Simulation summary

## Cs3Sn2Br9 [P3m1], gap: HSE06, wavelength: 589, thickness: 50
an independent-particle absorption spectrum (r2SCAN, shifted to HSE06's gap) results
computed absorption onset relative to the band gap: 0.15 eV
index of refraction at 589 nm: 1.60
birefringence Δn at 589 nm: 0.935

## Ba₂ZrTiS₆ [I4/m]
r2SCAN+rVV10 results
computed band gap E_g: 0.7 eV

## HgIn₃Sb₃Te [R3m]
PET-OMAD, Reuss's bound at 300 K, on a structure that the potential relaxed and DFT didn't results
bulk modulus in the Reuss approximation at 300 K computed with a machine-learned force field: 41.9 GPa

## SrHg2P2 [P-3m1]
r2SCAN+rVV10 results
mass per unit volume: 7.68 g/cm3
energy relative to the most stable decomposition products: 102 meV atom⁻¹
cohesive energy of the solid: 2.58 eV per atom
N(E_F): 0.02 per eV per atom

## K₂NiSe₂ [Immm]
DFT-HSE06 results
computed minimum vertical gap between the valence and conduction bands: 2.67 eV

## Na₂InBr₃ [P4/nmm]
perturbation theory for the dielectric response (r2SCAN) results
electronic dielectric constant used for the polaron calculation: 3.96

## Ta₂Se₃S₃ [P2₁/m]
HSE06 with spin-orbit coupling results
E_g (HSE06+SOC): 0.00 eV
E_inv (HSE06, negative for inverted bands): -0.22 eV
topological energy gap from the HSE06 hybrid functional: 0.00 eV

## Sc₂ZrTe₃ [P6₃/mmc]
r2SCAN, for the best-conducting or the mean polarisation results
lowest plasmon energy (best-conducting or mean polarization): 17.50 eV